* MgZrN2 (No. 166), +1% (0001) biaxial strain: LC-ωPBE computed minimum direct energy gap 8.214 eV
* ordered In0.25Ga0.75P0.75Sb0.25 (No. 160), +0.5% (0001) biaxial strain: r2SCANh computed minimum direct energy gap 0.466 eV
* Pb4MgS5 (R-3m), at 2 GPa: LDA (remark: doubtful: the gap is so narrow that the bands may be crossed or inverted) computed minimum direct energy gap 0.391 eV
* MgYScHfO6 (No. 146), -3.6% biaxial (0001) strain at constant perpendicular cell length: r2SCAN+rVV10 computed minimum direct energy gap 5.294 eV
* ordered InP0.4Sb0.6 (No. 160): PBE0-1/3 computed minimum direct energy gap 0.901 eV
* MgTiN2 (Pmmn): r2SCAN computed minimum direct energy gap 1.202 eV
* In3Ga2Al2As7 (R3m): HSE06 computed minimum direct energy gap 0.796 eV
* CaInLiS3 (No. 12): DD-r2SCANH+SOC computed minimum direct energy gap 3.086 eV